Computed values

antiperovskite BiCa₃N by DFT-HSE06 => calculated least direct gap 1.05 eV, calculated band gap with spin-orbit coupling 0.63 eV
Pd5Hg (space group Cm) by DFT-r2SCAN (remark: the magnetic order is undecided) => largest atomic moment 0.42 μB, magnetisation 0.12 T, size of the spin polarisation at Fermi level 58 %, lead of parallel spins over the best other order 0.0 meV per magnetic atom
In₁₇Ir₄La₁₉ (space group P4/m, No. 83), neutral In vacancy (V_In), In-rich limit by DFT-r2SCAN => defect formation energy 1.48 eV
ScPt2Al (space group Fm-3m), (211) surface by DFT-r2SCAN => surface energy 1.47 J/m2
GaPt₂Ge (space group P2₁, No. 4), (100) facet by the study of adsorption in BEEF-vdW (on RPBE's structures) => spread of the adsorption energy of O over BEEF-vdW's ensemble 0.24 eV, spread of the adsorption energy of CO over BEEF-vdW's ensemble 0.43 eV, spread of the adsorption energy of O less that of CO over BEEF-vdW's ensemble 0.65 eV
NiCu2 (space group Immm), (101) surface by the study of adsorption in HSE06 (starting from r2SCAN's structures) => adsorption energy of H by HSE06 -0.48 eV
GaY₃C (space group Pnma, No. 62), (100) facet by DFT-r2SCAN (remark: perhaps lowered by a distortion) => surface energy 1.24 J/m2
Ac2SnO (space group Cmcm), (011) surface by DFT-r2SCAN => surface energy 0.75 J/m2
Li2Si4O9 (space group Pmc21) by DFT-HSE06 => calculated band gap 7.23 eV
Ge₃Se₅ (space group Pmmn, No. 59) by DFT-r2SCAN => shear modulus 14 GPa, Young's modulus 36 GPa
Fe6Ga (space group R-3m), (02-27) surface by DFT-r2SCAN => surface energy 2.32 J/m2
Ca₇GeTe₈F₄₈ (space group R3m, No. 160), (112̄0) facet by DFT-r2SCAN (remark: perhaps lowered by a distortion) => surface energy 0.32 J/m2
AgMo₄B₄Sb (space group I4̄2m, No. 121) by DFT-PBEsol => shear modulus 83 GPa, Young's modulus 219 GPa
VTiB₃ (space group Cmcm, No. 63) by DFT-r2SCAN => energy of formation -1.02 eV/atom
NbTh₂LaO₈ (space group I4̄2m, No. 121), (112) facet by DFT-r2SCAN => surface energy 1.03 J/m2
Nb₁₂Cs₅O₃₂ (space group C2/m, No. 12) by DFT-r2SCAN => bulk modulus 53 GPa